Simulation summary

| formula | space group | case | functional | Bader charge of the C atom (defect charge +2) [e] | Bader charge of the C atom (defect charge +1) [e] | Bader charge of the C atom (defect charge 0) [e] | Bader charge of the C atom (defect charge -1) [e] |
|---|---|---|---|---|---|---|---|
| MgZn7Se8 | F-43m | C on Zn's site, an ordered alloy, on the 24g site with 4 Se neighbours at a mean 2.46 Å | r²SCAN | -0.39 | -0.42 | -0.15 | -0.59 |